PBEsol on HSE06 geometries run on SiO2 on the polar faces of Al0.25Ga0.75N, model's 3 Al atoms bonded to three N and one O in the Al0.25Ga0.75N in a stack (remark: atoms' shifts narrowly missed their lab check; one small model of the interface; the frozen core made Al's shifts 12% off in test molecules) finished: mean initial-state ΔBE(Al 2p) relative to the Al0.25Ga0.75N interior average = -0.01 eV, lowest initial-state contribution to the aluminum 2p chemical shift from the mean peak position inside the Al0.25Ga0.75N = -0.57 eV, top of the range of initial-state Al 2p core-level shifts referenced to the average line inside the Al0.25Ga0.75N = 0.80 eV